Computed values

- Ba2Pd6InB (R-3m, no. 166): r2SCAN mean Bader atomic volume of barium 25.2 Å³, mean Bader atomic volume of palladium 21.2 Å³, mean Bader atomic volume of indium 21.3 Å³, mean Bader atomic volume of boron 7.1 Å³
- TlCuIF2 (P21/m): r2SCAN electron density-of-states effective mass 1.9 m_0, effective density of states for electrons at T = 300 K 6.8e+19 cm⁻³, energy separation to the next conduction band of the same spin 0.00 eV, spin splitting between the conduction band edges 3.22 eV, hole effective mass mp* 1.0 m_0, valence-band density-of-states effective mass 1.3 m_0
- Eu2O2Te (I4/mmm): r2SCAN DOS at EF with SOC 1.12 per eV per atom
- Sr2MgPt4In3 (P-4m2, no. 115): r2SCAN DOS at EF with SOC 0.47 per eV per atom